Calculated properties

Task: estimate the DFT (r2SCAN) result for PbB2O4 (space group P21/c).
Answer: compression modulus 101 GPa

Task: estimate the r²SCAN+D4 result for Si3SbAs3 (space group C2/m).
Answer: compression modulus 27 GPa